{"compound": "tetragonal ordered Mg₀.₂₅Cd₀.₇₅Te", "space_group": "I4̄2m, #121", "system": "interstitial H atom", "method": "DFT-r2SCAN", "remark": "may include the filling of a band", "binding energy of one added H atom [eV]": -1.96}